As on Cd's site in zinc-blende CdS [F-43m] was studied in DD-RSH-CAM, where its ε(3+/+) − E$_v$ equals 0.83 eV and its E$_c$ − ε(3+/+) equals 1.85 eV.
Interstitial Co in monoclinic HfO2 [P21/c] was studied in DFT-HSE06 (remark: a lower state may be missing; less sure for a partly filled d or f shell; the host's gap may be too narrow; this method missed its lab check), where its ε(3+/2+) − E$_v$ equals 1.03 eV, its E$_c$ − ε(3+/2+) equals 4.66 eV, its ε(2+/+) − E$_v$ equals 3.00 eV, its E$_c$ − ε(2+/+) equals 2.68 eV, its ε(+/0) − E$_v$ equals 4.63 eV and its E$_c$ − ε(+/0) equals 1.05 eV.